Computed values

The (10-11) surface of LaV6Sn6 (P6/mmm) (8.4 Å film) was studied in BLYP, where its theoretical band gap equals 0.00 eV.
A (110) slab of AuMgSr2 (P4/mmm) (10.8 Å slab) was studied in DFT-r2SCAN, where its theoretical band gap equals 0.00 eV.
Within DFT-HSE06, Ni4Ti (I4/m) is found to have a theoretical band gap of 0.00 eV.
Within r²SCAN+SOC, Al4Ta2Zr (I4/mmm) is found to have a theoretical band gap of 0.00 eV.
Within DFT-HSE06, the (11-20) surface of Ti2In2N (R-3m) (6.2 Å film) is found to have a theoretical band gap of 0.00 eV.
A (001) slab of SrZn (Pnma) (15.5 Å slab) was studied in DFT-HSE06, where its theoretical band gap equals 0.00 eV.
Within TASK, a (010) slab of Cl4HgK2 (C2/m) (10.4 Å slab) is found to have a theoretical band gap of 3.74 eV.
A nanosheet of Mo2Se4Te2W (Cm) (N = 2 layers) was studied in N12-SX, where its theoretical band gap equals 1.28 eV.